Crystal & Symmetry & Case & Functional & Remark & Result \\
\hline
ZnInGaO4 (IGZO) & R3m, No. 160 & aluminum on the zinc site, ordered structure, +1 charge state, defect concentration 1×10²⁰ cm⁻³, electron-phonon scattering neglected & HSE06 (partly with r2SCAN force constants) + T-matrix and Boltzmann transport & the same calculation in r2SCAN missed its lab check on dopants that give free carriers; the defect's scattering is probably a little low; the real, disordered material conducts heat much less well & average inverse relaxation time for phonon-defect scattering at 0.5 THz 0.0080 ns⁻¹; average inverse relaxation time for phonon-defect scattering at 1 THz 0.13 ns⁻¹; average inverse relaxation time for phonon-defect scattering at 1.5 THz 0.77 ns⁻¹; average inverse relaxation time for phonon-defect scattering at 2 THz 3.1 ns⁻¹; average inverse relaxation time for phonon-defect scattering at 3 THz 21 ns⁻¹; average inverse relaxation time for phonon-defect scattering at 4 THz 37 ns⁻¹ \\
4-layer stack of InSe in AbbA BccB CbbC BaaB stacking & - & anion positions in capital letters, lowest atomic plane first & optB86b-vdW & not checked against measurements & atom-averaged electrostatic potential of layer 2 minus that of layer 1 (counting from the bottom) 8.5 mV; atom-averaged electrostatic potential of layer 3 minus that of layer 2 (counting from the bottom) 2.7 mV; atom-averaged electrostatic potential of layer 4 minus that of layer 3 (counting from the bottom) -26.6 mV \\
gaseous Ni(OMe) & - & name: methoxonickel & B2GP-PLYP-D3(BJ)//ωB97X-D3(BJ) & not checked against measurements; a ground state's spin is unsure; spin-contaminated; an electronic state is unsure; not a one-electron transition, so may not be a spectrum's first strong band & anion VDE 1.48 eV \\
4H-SiC & P63mc & Mn on Si's site, on the hexagonal site of Si, net spin 2 μB at charge +1 and 3 μB at charge 0 & HISS & such values missed their lab check & lattice relaxation energy in charge state +1, starting from the relaxed structure of charge state 0 0.33 eV; S (q = +1, from the q = 0 geometry) 4.9; effective phonon energy ħΩ in charge state +1, along the +1/0 configuration coordinate 58 meV; lattice relaxation energy in charge state 0, starting from the relaxed structure of charge state +1 0.36 eV; S (q = 0, from the q = +1 geometry) 5.1; effective phonon energy ħΩ in charge state 0, along the +1/0 configuration coordinate 63 meV \\
gaseous AsH2(NH2) & - & name: aminoarsine & ωB97X-D3(BJ) & - & As Hirshfeld charge 0.15 e; q_min (Hirshfeld, one terminal H on central As) -0.04 e; highest Hirshfeld (stockholder) charge on a single-atom hydrogen ligand of the arsenic center -0.02 e; Hirshfeld charge of the amido ligand -0.09 e \\
aqueous cleavage of the Sn-O bond of Sn(OH)3-OIn(OH)2(H2O) (a cluster model of an oxide of In, Ga, Zn or Sn, such as IGZO or ITO) by H3PO4 & - & microsolvated by 3 extra waters, 1 mol/L etchant, metal binds the entering ligand first & PBE0-D3(BJ)/SMD//B3LYP-D4 & this method missed its lab check; includes the metal's uptake of water; the metal may hold too few waters; forms with a further bridge, which can be much lower, were left out & Gibbs free energy of the reactant complex relative to the separated reactants at 25 °C -102.1 kJ mol⁻¹; ΔG‡(TS1) vs. separated reactants (Sn–O formation, 25 °C) -64.2 kJ mol⁻¹; Gibbs free energy of the first intermediate (bond intact, new non-water ligand on the metal) relative to the separated reactants at 25 °C -112.5 kJ mol⁻¹; Gibbs energy at 25 °C of the second transition state, where the tin–oxygen bond forms, referenced to infinitely separated reactants -98.0 kJ mol⁻¹; relative Gibbs energy ΔG of INT2 (bond uncleaved, incoming non-water group bound to the metal, 25 °C, separated reactants as zero) -123.1 kJ mol⁻¹; ΔG(TS3, Sn–O cleavage) vs. separated reactants at 25 °C -58.7 kJ mol⁻¹ \\
gas-phase dissociative ionization e⁻ + ZnEt(nPr) → ZnEt⁺ + nPr + 2 e⁻ & - & - & r2SCAN-D4//ωB97X-D3(BJ) & not checked against measurements & minimum energy thermochemically required for the reaction at 0 K 9.70 eV \\
indium zinc oxide (amorphous, 1 In per 1 Zn) & - & O atom (bonded to 1 In and 3 Zn; 3.36 Å from the defect) at an O vacancy (charge +2; the missing O was bonded to 3 In and 1 Zn; nearest metals Zn at 2.1 Å, In at 2.2 Å, In at 2.5 Å, In at 2.7 Å and Zn at 3.4 Å) & HSE06 on r2SCAN geometries & such values missed their lab check; a learned potential made the glass & ¹⁷O C_Q 2.95 MHz \\